{"formula": "Ta2N", "sg": "P-3m1", "case": "free-standing 0.47 nm thick (01-11) film, 6 atomic layers, both faces Ta-terminated and cut 0.18 Å above the next N layer", "xc": "r²SCAN", "remark": "not checked against measurements", "excess energy over the bulk crystal (0 K) [eV/atom]": 0.706, "excess energy per nominal surface area (0 K) [J/m²]": 1.98}
{"formula": "substitutional N on the O site in amorphous In-Zn-O (In:Zn = 1:2)", "case": "originally four-coordinate O site, 1.94 Å to Zn, 2.17 Å to In, 2.17 Å to In, 2.32 Å to Zn", "xc": "HISS", "remark": "a learned potential made the glass; not checked against measurements, and a related check on crystals missed; a single hole may be bound too weakly; one site in one model; includes a lasting rearrangement of the glass", "transition level below conduction band (+1/0) [eV]": 1.68, "transition level below conduction band (0/-1) [eV]": 0.45, "transition level above valence band (+1/0) [eV]": 1.32, "transition level above valence band (0/-1) [eV]": 2.55}
{"formula": "SiH3CH3 adsorbed on Ru/Si-terminated CsCl-type RuSi(110) precovered with 2.1 tmm per nm²", "case": "0.97 nm² cell, tmm: trimethylenemethane", "xc": "RPBE//rev-vdW-DF2", "remark": "the same calculation in rev-vdW-DF2 missed its lab check on clean surfaces; it may split as it lands", "adsorption energy (negative if bound) [eV]": -0.62, "change in adsorption energy from the clean surface (positive if weaker) [eV]": 0.27}
{"formula": "HfZrO4", "sg": "Pc", "case": "F on O's site next to Ti on Hf's site, polar orthorhombic phase, Hf and Zr in alternate (001) planes, charge 0, spin 1/2, on the O site with 2 Hf and 1 Zr at a mean 2.11 Å, about C1 symmetry, nucleus: O with 1 Hf at 2.02 Å, 1 Zr at 2.11 Å and 1 Ti at 2.12 Å, 2.12 Å from the atom with the most spin", "xc": "r2SCAN on HSE06 geometries", "remark": "in a test radical the isotropic part was over 25% off the all-electron value", "isotropic ¹⁷O hyperfine coupling a [MHz]": -0.01, "axial ¹⁷O hyperfine coupling b (A∥ = a + 2b) [MHz]": -1.88}
{"formula": "RhAl", "sg": "Pm-3m, cubic", "case": "vacancy-mediated cobalt diffusion, substituting for Al, as a complex with a vacant Al site", "xc": "r²SCAN", "remark": "this method missed its lab check", "activation energy of diffusion at a fixed vacancy concentration [eV]": 2.58}
{"formula": "gaseous C6F12O", "case": "name: perfluoro(2-methyl-3-pentanone)", "xc": "binary-encounter-Bethe (BEB) theory on G0W0 levels//ωB97X-D3(BJ)", "remark": "this method missed its lab check", "peak total electron-impact ionization cross section [Å²]": 23.2}
{"formula": "unterminated amorphous Al2O3", "case": "one impact of a neutral 15 eV Ar atom, at normal incidence, aim 0.1 Å from the highest Al, passing 0.10 Å from Al 0.5 Å beneath the top and 1.69 Å from O at the top, slab at T = 0 K", "xc": "RPBE on r2SCAN geometries", "remark": "not checked against measurements; one trajectory, not a mean; a learned potential made the glass", "lasting energy change (of the relaxed slab and whatever left it, at rest, over the untouched slab and the free projectile) [eV]": 0.55}
{"formula": "a-InGaO (In:Ga = 1:2)", "case": "O atom (bonded to 2 In and 1 Ga; 3.31 Å from the defect) at an O vacancy holding one H (charge -1; as H on metal; the missing O was bonded to 2 In and 1 Ga; nearest metals In at 1.9 Å, In at 1.9 Å, Ga at 1.9 Å, In at 3.3 Å and Ga at 3.5 Å)", "xc": "LAK on r2SCAN geometries", "remark": "such values missed their lab check; a learned potential made the glass; metals trap two of the electrons, and in HSE06 such forms are almost never as stable as charge +1", "quadrupole coupling C_Q of ¹⁷O [MHz]": 5.52}
{"formula": "a-GaZnO (Ga:Zn = 1:2)", "case": "O atom (bonded to 4 Zn; 3.83 Å from the defect) at interstitial H (charge -1; as H on metal; nearest metals Zn at 1.6 Å, Zn at 1.6 Å, Ga at 3.0 Å, Zn at 3.5 Å and Zn at 3.6 Å)", "xc": "HSE06 on r2SCAN geometries", "remark": "such values missed their lab check; a learned potential made the glass; usually not the lowest form at this charge; includes a lasting rearrangement of the glass", "quadrupole coupling C_Q of ¹⁷O [MHz]": 1.13}
{"formula": "H-decorated O vacancy near the Al2O3 interface on the Ga-terminated GaAs(001) surface", "case": "0.1 Å into the amorphous Al2O3 from interface 1, the upper cation-terminated (001) face of GaAs against Al2O3", "xc": "HISS", "remark": "one site in one model; a metastable level in HSE06; the same calculation in HSE06 missed its lab check", "transition level above valence band of GaAs (0/-1) [eV]": 0.86}
{"formula": "clean amorphous InGaZnO4", "case": "surface Ga atom (bonded to 3 O, and to N of the adsorbate; 2.6 Å below the adsorbate-free surface's top heavy atom) beside the adsorbed product of the step Hf(NMe2)3* → Hf(NMe2)2* + NMe2* (earlier: Hf(NMe2)4 dissociates at its bond to NMe2), adsorbed at an areal density of 0.86/nm²", "xc": "HSE06 ΔSCF on r2SCAN+rVV10 geometries", "remark": "its lab check passed, but had no case like this; one small patch, and a learned potential made the glass; the product may have lower forms", "core-level Ga 2p3/2 binding-energy shift (relative to the substrate's own line) [eV]": 0.25}
{"formula": "4H-SiC", "sg": "P63mc", "case": "Mg on Si's site next to interstitial F, 4H polytype, charge 0, spin 1/2, on the quasi-cubic site of Si, about Cs symmetry, nucleus: C with 4 Si at 1.87 to 1.90 Å, 2.8 Å from the atom with the most spin, mean of 2 alike", "xc": "HSE", "isotropic ¹³C hyperfine coupling a [MHz]": 13.5, "axial ¹³C hyperfine coupling b (A∥ = a + 2b) [MHz]": 5.52, "net spin on the atom (in its Voronoi cell) [electrons]": 0.047, "net s spin on the atom (in its PAW sphere) [electrons]": 0.003, "net p spin on the atom (in its PAW sphere) [electrons]": 0.029}